Simulation summary

Within r2SCAN+rVV10, KNO3 phase II is found to have a net magnetization of 0.0 μ_B/atom.
Within r2SCAN+rVV10, orthorhombic Rb2CaMgBi2 (space group Pccm) is found to have a net magnetization of 0.0 μ_B/atom.
tetragonal Tl3CrBrCl4 (space group P4/mbm) was studied in r2SCAN+U+rVV10, where its net magnetization equals 0.0 μ_B/atom.
orthorhombic Ca9Ag2Al7 (space group Pmmm) was studied in r²SCAN, where its net magnetization equals 0.0 μ_B/atom.